DFT results

Formula, Symmetry, System, Functional, Remark, "Binding energy (most stable structure identified, positive for attraction and negative for repulsion) [eV]"
Ru, P63/mmc, "H-S pair (interstitial H and S on Ru's site), 96-site supercell", RPBE on rescaled r2SCAN geometries, not checked against measurements, 0.249
Mo, Im-3m, "Si-O pair (Si on Mo's site and interstitial O), 108-site supercell", PBEsol on rescaled r2SCAN geometries, "not checked against measurements; the interaction reaches far, so further shells and periodic images may matter", 0.822
copper (Cu), "Fm-3m, no. 225", "substitutional Al-W pair (both on Cu sites), supercell with 108 lattice sites", r2SCAN, this method missed its lab check on indium's pairs in Cu and Ag; may not be converged with the k-mesh, 0.043